Computed values

Formula, Symmetry, System, Functional, Result
Ag5Ca2, Ibam, -, r2SCAN meta-GGA, intermediate-to-maximum principal plasma frequency ratio 0.93; solar absorption efficiency of a flat surface 22 %; daylight transmittance at a film thickness of 10 nm 48 %; −Re(ε)/Im(ε) at a wavelength of 633 nm 1.87; optical reflectance for 633 nm light 79 %; reflectance contrast between polarisations at 633 nm 3 points
ZnAg2SiTe4, I-4, "temperature: 600, bands: hse06, carriers: holes, doping: 19", "AMSET without the carriers' screening of phonons (r2SCAN's bands fitted to HSE06's, with spin-orbit coupling)", hole mobility at 600 K (AMSET) 56 cm²/Vs; second-best-axis μ_p at 600 K computed with AMSET 52 cm²/Vs; ratio of POP to total scattering rate for holes in the pristine crystal at T = 600 K 90 %; intrinsic hole–polar-phonon scattering rate at 600 K 57.0 per ps; AMSET carrier mobility at a p-type doping level of 10¹⁹ cm⁻³ and T = 600 K 40 cm²/Vs; AMSET-predicted p-type electrical conductivity at a carrier density of 10¹⁹ cm⁻³ and T = 600 K 64 S/cm